First-principles data

| Formula | Symmetry | System | Theory | Remark | Result |
|---|---|---|---|---|---|
| NaYPoTe | R-3m | - | HSE06 | - | calculated lowest direct band-gap energy E_dir 2.622 eV |
| ordered Hf0.5Zr0.5Ga | Amm2 | - | LDA | - | ΔHf -0.63 eV atom⁻¹ |
| MgCdZn4Se6 | Pmm2 | - | PET-OMat-S+D3(BJ) (machine-learned potential) | without LO-TO splitting | highest phonon wavenumber at q = 0 (without LO–TO splitting) 336 cm⁻¹ |
| BeNaAgSiSe4 | I-4 | - | SCAN+rVV10 | - | ΔHf -0.67 eV atom⁻¹ |
| RbK2NaI4 | P2/m | - | rev-vdW-DF2 | - | cell volume per atom 42.8 Å^3/atom |
| Zr2Cu2Ag2InAl | P-4m2 | - | HSE06 | doubtful: it includes the strain energy of another functional's geometry | ΔHf -0.22 eV atom⁻¹ |
| Rh6CuNiAl4 | I4/mmm | -2.25% biaxial strain in the (100) plane | HSE06 | - | net magnetization 0.14 μB/atom |
| Au2GeSSe2 | Cmc21 | - | PBEsol | - | mh* (harmonic average over directions) 0.774 m₀ |
| BiP3O4F4 | P1 | - | r2SCAN+D4 | - | electron band mass 0.77 m₀ |
| HfVN2 | P-6 | - | PET-MAD-S 1.6 (machine-learned potential) | - | bulk modulus K 269 GPa |
| Cr2WRh9 | P-3m1 | - | r2SCAN | - | lowest zone-center optical phonon frequency (negative if imaginary) 105.2 cm⁻¹ |
| NaLiTeO4 | I-4 | +0.8% strain applied along the [110] axis | B3LYP | without LO-TO splitting | highest phonon wavenumber at q = 0 (without LO–TO splitting) 786 cm⁻¹ |
| LaAgZnGa2 | I-4m2 | - | HSE06 | - | elastic stiffness c33 123.1 GPa; elastic stiffness c44 55.58 GPa; ν_VRH 0.239; polycrystalline longitudinal sound velocity 4.414 km/s; aggregate shear-wave velocity VS 2.585 km/s; Debye temperature from elastic constants 311.3 K |
| tetragonal CHN | I4mm | at 4.5 GPa | r2SCAN+D3(BJ) | without LO-TO splitting | highest phonon wavenumber at q = 0 (without LO–TO splitting) 3170 cm⁻¹ |
| ordered InSb0.5P0.5 | P-4m2 | - | PBEsol | - | bulk modulus K 52 GPa |
| CaY2InO | P4/mmm | - | PBEsol | - | ρ0λ within the basal plane 19.88 10⁻¹⁶ Ω m²; (ρλ)_c 36.12 10⁻¹⁶ Ω m²; ν_VRH 0.211; polycrystalline longitudinal sound velocity 5.301 km/s; aggregate shear-wave velocity VS 3.207 km/s; Debye temperature from elastic constants 380.9 K |
| In2GaP2Bi | Cm | - | r2SCAN+SOC | doubtful: the gap is so narrow that the bands may be crossed or inverted | calculated energy band gap 0.12 eV |
| Al2BP3 | Imm2 | - | optB88-vdW | - | cell volume per atom 17.5 Å^3/atom |
| Sr3SnSe4 | Cmmm | - | TM | - | ΔHf -1.70 eV atom⁻¹ |
| In2AlGaB2N6 | P1 | - | r2SCAN | without LO-TO splitting | highest phonon wavenumber at q = 0 (without LO–TO splitting) 1285 cm⁻¹ |
| Au3Ag | Pmm2 | at 4.5 GPa | HSE06 | - | calculated energy band gap 0.00 eV |
| Lu2Ni2Ga | Immm | - | PBEsol | - | lowest zone-center optical phonon frequency (negative if imaginary) 109.3 cm⁻¹ |
| Zn5NiO6 | C2/m | sheared by +4.5% between the [100] and [010] axes | WC | - | largest atomic spin magnetic moment 1.535 μ_B |
| Mg2AuGaSe4 | I-42m | - | r2SCAN | - | ΔHf -0.92 eV atom⁻¹ |
| Cd6SSe2Te3 | Pm | - | PBEsol | - | electron band mass 0.05 m₀ |
| CaMgSi | F-43m | - | PET-MAD-S 1.6+D3(BJ) (machine-learned potential) | - | ΔHf -0.41 eV atom⁻¹ |
| SrPtGa | P63/mmc | - | r2SCAN | - | (ρλ)_c 18.68 10⁻¹⁶ Ω m² |
| MgHfPdIn | F-43m | - | OFR2 | doubtful | Fermi velocity averaged over the Fermi surface 5.944 10⁵ m/s |
| TaNbRh2Pt2Zn2 | C222 | - | OFR2 | - | ΔHf -0.60 eV atom⁻¹ |
| SrRhGa3 | I4mm | - | SevenNet-l3i5 (machine-learned potential) | - | bulk modulus K 63 GPa |
| Hf2MnIr | Fm-3m | - | WC | doubtful | Fermi velocity averaged over the Fermi surface 3.385 10⁵ m/s |
| K2BaSnI6 | R3 | - | mTASK | - | calculated lowest direct band-gap energy E_dir 4.146 eV |